amorphous InGaZnO4 with a low mass density of 5.53 g cm⁻³, In atom (with a share of the trapped electrons; neighbours O at 2.13, 2.25, 2.29 and 2.64 Å; nearest metal In at 2.85 Å; 1.93 Å from the defect) at an O vacancy holding one H (charge -1; as H on metal; the missing O was bonded to 2 In and 1 Ga; nearest metals In at 1.9 Å, Ga at 1.9 Å, In at 2.1 Å, Zn at 3.9 Å and Zn at 3.9 Å); LAK on r²SCAN geometries (remark: such values missed their lab check, which had only other elements; a learned potential made the glass; metals trap two of the electrons, and in HSE06 such forms are almost never as stable as charge +1); ¹¹⁵In quadrupole coupling C_Q (eQV_zz/h) 335 MHz; η (EFG) 0.76
initially bare amorphous HfO2, after adsorbing 0.8 HF per nm², 1.20 nm² cell; r²SCAN+rVV10 (remark: one patch of a glass that a learned potential made); back-bond scission count per cell 0.0
gaseous CrOCl2, name: dichlorooxochromium; binary-encounter-Bethe (BEB) theory on Hartree-Fock orbitals with an ωB97M-V threshold (remark: not checked against measurements; its ionization threshold is unsure; Hartree-Fock's electronic state may differ from DFT's); Maxwellian-averaged ionization rate coefficient at an electron temperature of 2 eV 1.5e-16 m³/s; Maxwellian-averaged ionization rate coefficient at an electron temperature of 3 eV 1.5e-15 m³/s; Maxwellian-averaged ionization rate coefficient at an electron temperature of 5 eV 1.1e-14 m³/s; Maxwellian-averaged ionization rate coefficient at an electron temperature of 10 eV 6.5e-14 m³/s
tetragonal (P42/nmc) Hf0.5Zr0.5O2 co-doped with Al on 6.25% and Ga on 6.25% of the cation sites, with compensating vacancies on 3.12% of the O sites, stress-free, Hf14Zr14Al2Ga2O62 SQS supercell, one configuration; PBEsol (remark: not checked against measurements; the tetragonal cell is distorted, and is tetragonal only on average); min(a_pc, b_pc, c_pc) 5.032 angstrom; intermediate axis length of the pseudocubic unit cell 5.074 angstrom; longest cell edge in the pseudocubic setting 5.193 angstrom
gaseous SiH2(OMe), name: dihydrido(methoxo)silicon; binary-encounter-Bethe (BEB) theory on Hartree-Fock orbitals with an ωB97M-V threshold (remark: not checked against measurements); total EI cross section (50 eV) 7.62 Å²; total EI cross section (70 eV) 8.07 Å²; total EI cross section (100 eV) 7.85 Å²; total EI cross section (200 eV) 6.22 Å²; total EI cross section (500 eV) 3.64 Å²; total EI cross section (1000 eV) 2.21 Å²
SnZnY (No. 194), cell and coordinates from the r²SCAN meta-GGA; r²SCAN + Boltzmann transport with a constant mean free path (remark: this method missed its lab check); apparent Hall density at T = 295 K based on the magnitude of the average R_H 0.421 ×10²² cm⁻³; Hall mobility μ_H at 295 K per nanometer of mean free path 2.67 cm²/Vs
Ru (hcp) sigma-7 (21-30)[0001] symmetric tilt boundary containing C, area per solute atom of 0.61 nm²; r²SCAN (remark: not checked against measurements; the host has moments that may be an artifact); ΔE_seg,FS from interstitial bulk Ru, minimum-energy site on either fracture surface, negative if bound -1.64 eV
1.5% biaxially compressed SiO2/Si(001), Si atom (bonded to 1 O at 1.66 Å and 3 Si at 2.28 to 2.54 Å; 1.3 Å from the defect's centre; 0.9 Å into the Si from the interface) at an O vacancy (charge 0; 0.4 Å into the Si from the interface) in a stack; HSE06 (remark: one small model of the interface); q_Si (IAO, ground state) 0.56 e
Si, interstitial Zr (Zr_i), spin state with total moment 3 μB for defect charge +1 and 2 μB for defect charge 0; HSE06 + one-dimensional multiphonon theory (remark: the spin is unsure; from an extrapolated curve; other routes probably dominate; such values missed their lab check badly, and real capture can be far faster); direct multiphonon-emission cross section for conduction-band electron capture at 300 K, q = +1 4.2e-15 cm²; direct multiphonon-emission cross section for conduction-band electron capture at 150 K, q = +1 1.7e-15 cm²; direct multiphonon-emission cross section for conduction-band electron capture at 450 K, q = +1 8.9e-15 cm²; nonradiative electron capture coefficient at 300 K, direct multiphonon emission, for a center initially in charge state +1 8.7e-08 cm³/s; E_a of the electron capture cross section around 300 K, defect initially in charge state +1 0.05 eV
Mg-V co-doped h-BN-like AlN (33.3% Mg, 16.7% V of cation sites), constrained to be planar, stress-free, Al24Mg16V8N48 SQS supercell, one configuration; HSE06 on r²SCAN+rVV10 geometries (remark: this method missed its lab check); computed bandgap (counting any defect levels) 1.41 eV
Li4RhH4 (I4/m), r2SCAN structure; r²SCAN + Boltzmann transport with a constant relaxation time (remark: this method missed its lab check on Hall coefficients for a constant mean free path; a component's sign depends on the scattering that is assumed); ordinary R_H at 295 K (H ∥ a, low-field limit, negative if electron-like) 0.263 ×10⁻¹⁰ m³/C; low-field ordinary Hall coeff. (295 K, B ∥ c, n-type negative) -7.50 ×10⁻¹⁰ m³/C; directional mean of the ordinary Hall coefficient for ω_cτ ≪ 1 at 295 K (R_H < 0 for electrons) -2.32 ×10⁻¹⁰ m³/C
W(110) (clean surface), reaction imidazole → C3H3N2* + H* (by C-H scission), cell footprint 1.13 nm²; r²SCAN+rVV10; q_Bader of the reacting W atom at the transition state 0.24 e; q_Bader of the reacting C atom at the transition state 0.28 e; q_Bader of the reacting H atom at the transition state -0.11 e
layered hexagonal (held flat) AlN with Y on 50% of the cation sites, stress-free, one quasi-random Al24Y24N48 cell; HSE06 on r²SCAN+rVV10 geometries (remark: not checked against measurements); energy above the wurtzite phase 140.9 meV per formula unit
bare Cu(110), inhibitor layer of (dimethylamino)trimethylsilane (bound by SiMe3(NMe2) → SiC5H14N* + ½ H2), 1.08 nm² cell; RPBE//r²SCAN+rVV10 (remark: r2SCAN+rVV10 missed its lab check on layers' densities and losses); reaction energy per newly adsorbed molecule as the surface density rises from 0 to 0.9 molecules/nm² 1.06 eV; reaction energy per newly adsorbed molecule as the surface density rises from 0.9 to 1.9 molecules/nm² 1.43 eV; reaction energy per newly adsorbed molecule as the surface density rises from 1.9 to 2.8 molecules/nm² 2.46 eV
[Ga(C3H3O4)(H2O)5]2+ (solvent: water), octahedral, singlet, ligand bound by 1 carboxyl O, protonated at carboxyl O; ligand, in any protonation state: malonate; B3LYP-D4/C-PCM with no outer waters; Ga–O(carboxyl) bond length 1.931 angstrom; shortest gallium–water bond length 1.996 angstrom; longest Ga–OH2 bond length 2.017 angstrom
short-circuited Pt/BaTiO3/Pt heterostructure (tetragonal P4mm film, all layers (001)-oriented), 13 cation planes thick, ending in BaO, fcc Pt strained to fit the film, abrupt single-domain model; RPBE on r²SCAN+rVV10 geometries (remark: the same calculation in r2SCAN+rVV10 missed its lab check; includes any change in the interface's bonding); change in electron Schottky barrier height on polarization reversal (P away from minus toward the electrode) -0.38 eV
the reaction NH* → H* + N* on Mo/N-terminated β-Mo2N(001); r²SCAN+rVV10//rev-vdW-DF2 (remark: the same calculation in rev-vdW-DF2 missed its lab check); E_a from the adsorbed reactant 1.09 eV
amorphous SiO2 with 4.1 OH groups/nm², C atom (in a molecule with no bond to the surface; bonded to 2 H and 2 C) of intact adsorbed Si(nPr)Cl3, coverage 0.69 × 10¹⁴ cm⁻²; r²SCAN ΔSCF on r²SCAN+rVV10 geometries (remark: its lab check passed, but had no case like this; one small patch, and a learned potential made the glass; the surface is metastable, as it has a lower form); C 1s XPS binding energy referred to the vacuum level of the surface before adsorption and calibrated to a single measured peak 290.18 eV
amorphous In-Ga-Zn-O (In:Ga:Zn = 3:1:2), Ga atom (bonded to 4 O; 3.14 Å from the defect) at an O vacancy (charge 0; the missing O was bonded to 2 In and 1 Ga; nearest metals In at 1.5 Å, In at 1.6 Å, Ga at 2.9 Å, Ga at 3.1 Å and In at 3.4 Å); HSE06 on r²SCAN geometries (remark: such values missed their lab check; a learned potential made the glass; it may ionize in a larger cell; includes a lasting rearrangement of the glass); C_Q(⁷¹Ga) 10.9 MHz
amorphous In-Ga-Zn oxide (In:Ga:Zn = 1:3:2), Ga atom (bonded to 4 O; 3.35 Å from the defect) at an O vacancy (charge +2; the missing O was bonded to 1 Ga and 2 Zn; nearest metals Zn at 2.4 Å, Zn at 2.6 Å, Ga at 2.8 Å, Ga at 3.4 Å and Ga at 3.4 Å); LAK on r²SCAN geometries (remark: such values missed their lab check; a learned potential made the glass); C_Q(⁷¹Ga) 9.7 MHz
amorphous ternary oxide containing indium and zinc in a mole ratio of 1 to 1, O atom (bonded to 4 Zn; 3.12 Å from the defect) at interstitial H (charge -1; as a hydroxyl; nearest metals Zn at 2.2 Å, Zn at 2.4 Å, In at 2.6 Å, In at 2.6 Å and In at 2.7 Å); LAK on r²SCAN geometries (remark: such values missed their lab check; a learned potential made the glass; metals trap two of the electrons, and in HSE06 such forms are almost never as stable as charge +1; includes a lasting rearrangement of the glass); ¹⁷O quadrupole coupling constant (C_Q) -2.57 MHz
vacuum-separated ZrO2 (101) slab containing 8 cation planes and constructed from the non-centrosymmetric orthorhombic structure (space group Pca2_1), unpassivated film, in-plane lattice biaxially strained by -3%, c is the polar axis, surface names follow its pre-relaxation polarization; r²SCAN+rVV10 (remark: not checked against measurements; the film left that phase as it relaxed, and what it became depends on the search); surface excess energy per unit area, averaged over both sides and referenced to the equally strained crystal 1.964 J/m^2; total energy referenced to the zero-strain bulk monoclinic phase (space group P21/c) 646.5 meV per cation; vacuum level of the positively polarized surface relative to the negatively polarized surface 0.00 eV
NH2⁺ + BCl(NH2) + 2e⁻ fragmentation channel of gas-phase BCl(NH2)2 under electron impact; ωB97M-V//ωB97X-D3(BJ) (remark: not checked against measurements); thermochemical reaction threshold ΔE(0 K) 16.70 eV
Ge (No. 194), V on Ge's site at the I3 (T2) stacking fault on (0001), net charge +1 e; HSE06 on r²SCAN geometries (remark: not checked against measurements; the cell has little or no gap; the charge may not stay on the guest); ΔE_seg (site adjacent to the fault plane, nearest position, negative = segregation favored) 0.058 eV; ΔE_seg (most favorable site near the fault, negative = segregation favored) 0.033 eV
rutile SnO2 (No. 136), substitutional W impurity at the Sn site (WSn), defect charge +2, conc. 1E20 cm-3, w/o free-carrier scattering, directional avg.; HSE06 (partly with r²SCAN force constants) + T-matrix and Boltzmann transport (remark: the same calculation in r2SCAN missed its lab check on dopants that give free carriers; the defect's scattering is probably a little low; the change in the bonds probably reaches beyond the atoms calculated); lattice contribution to thermal conductivity at 300 K including boundary scattering with L_b = 20 nm 9.91 W/(m K); lattice contribution to thermal conductivity at 300 K including boundary scattering with L_b = 100 nm 16.8 W/(m K); lattice contribution to thermal conductivity at 300 K including boundary scattering with L_b = 1000 nm 25.2 W/(m K)
Lu8Te (No. 189), cell and coordinates from the r²SCAN meta-GGA; r²SCAN; ballistic-limit conductance per cross-sectional area, current crossing the (0001) plane 0.527 ×10¹⁵ S/m²; ballistic-limit conductance per cross-sectional area, current crossing the (10-10) plane 0.208 ×10¹⁵ S/m²; ballistic-limit conductance per cross-sectional area, current crossing the (11-20) plane 0.208 ×10¹⁵ S/m²; ballistic-limit conductance per cross-sectional area, current crossing the (10-11) plane 0.488 ×10¹⁵ S/m²
CCCHO(a) → CHCC(a) + O(a) on the Rh(211) facet; optB88-vdW//rev-vdW-DF2 (remark: not checked against measurements); ΔE_rxn (species adsorbed separately) -0.17 eV
gas-phase dissociation IrCp(PF3) → Ir(PF3) + Cp; B2GP-PLYP-D3(BJ)//ωB97X-D3(BJ) (remark: not checked against measurements; a ground state's spin is unsure); BDE(0 K) 3.31 eV
reaction Ni(EtCp)2* → Ni(EtCp)* + (EtCp)* on Ni-terminated δ-Ni2Si(100) (axes b < a < c); harmonic transition-state theory on RPBE//rev-vdW-DF2 (remark: the path may rise further; only an estimate, as no saddle converged); decadic logarithm of the forward rate coefficient in s⁻¹ at 200 °C -0.5; decadic logarithm of the forward rate coefficient in s⁻¹ at 300 °C 1.6; decadic logarithm of the forward rate coefficient in s⁻¹ at 400 °C 3.2; log10 of the reverse rate constant in s⁻¹ at 300 °C, per site at unit coverages -13.4; log10 of the reactive uptake coefficient per gas-surface collision at T = 300 °C -15.4
gas-phase dissociation Se(iPr)2⁻ (in loosely held pieces) → Se(iPr)⁻ + iPr; ωB97M-V//ωB97X-D3(BJ) (remark: not checked against measurements; the ion is at best metastable); 0 K dissociation energy 0.24 eV
gaseous ZrCl⁻, triplet, anion of: zirconium monochloride; B2GP-PLYP-D3(BJ)//ωB97X-D3(BJ) (remark: the singlet is spin-contaminated, so the true gap is probably about twice this; spin-contaminated); electronic energy difference (singlet minus triplet) 0.30 eV
Al0.67Sc0.33N (wurtzite), Zn content 8.33% and Hf content 8.33% of cation sites, stress-free, Al24Sc16Hf4Zn4N48 SQS supercell, one configuration; r²SCAN (remark: not checked against measurements); unit-cell parameter a 3.335 angstrom; c-axis length 4.995 angstrom